Calculated properties

Tl3AsSe3 (R3m) | r2SCAN+rVV10 | bulk over shear modulus 3.28 | longitudinal sound speed 2.15 km/s | transverse sound speed 1.00 km/s | mean sound speed 1.12 km/s | Debye temperature 109 K | minimum lattice thermal conductivity 0.25 W/(m K)
GaMoO₄ (#109) | r2SCAN+U | bulk over shear modulus 2.11 | longitudinal sound speed 7.75 km/s | transverse sound speed 4.18 km/s | mean sound speed 4.66 km/s | Debye temperature 632 K | minimum lattice thermal conductivity 1.9 W/(m K)
AgPbSeF (#129) | r²SCAN | bulk over shear modulus 2.78 | longitudinal sound speed 3.32 km/s | transverse sound speed 1.64 km/s | mean sound speed 1.84 km/s | Debye temperature 201 K | minimum lattice thermal conductivity 0.49 W/(m K)
Y₃CoIn₃Ge₂ (#189) | r²SCAN (remark: metallic, and in good metals electrons carry most of the heat) | bulk over shear modulus 1.41 | longitudinal sound speed 4.76 km/s | transverse sound speed 2.88 km/s | mean sound speed 3.18 km/s | Debye temperature 340 K | minimum lattice thermal conductivity 0.76 W/(m K)
TaMo₃Se₂S₆ (#25) | r2SCAN+rVV10 (remark: metallic, and in good metals electrons carry most of the heat) | bulk over shear modulus 1.58 | longitudinal sound speed 4.18 km/s | transverse sound speed 2.45 km/s | mean sound speed 2.72 km/s | Debye temperature 303 K | minimum lattice thermal conductivity 0.71 W/(m K)
CaMgGa₄ (#187) | r²SCAN (remark: metallic, and in good metals electrons carry most of the heat) | bulk over shear modulus 1.67 | longitudinal sound speed 4.64 km/s | transverse sound speed 2.68 km/s | mean sound speed 2.98 km/s | Debye temperature 329 K | minimum lattice thermal conductivity 0.77 W/(m K)
YNi₂RhB (#123) | r²SCAN (remark: metallic, and in good metals electrons carry most of the heat) | bulk over shear modulus 4.91 | longitudinal sound speed 5.20 km/s | transverse sound speed 2.08 km/s | mean sound speed 2.36 km/s | Debye temperature 296 K | minimum lattice thermal conductivity 0.92 W/(m K)
CaAu2P4 (Fddd) | r²SCAN | bulk over shear modulus 3.75 | longitudinal sound speed 3.47 km/s | transverse sound speed 1.54 km/s | mean sound speed 1.73 km/s | Debye temperature 185 K | minimum lattice thermal conductivity 0.47 W/(m K)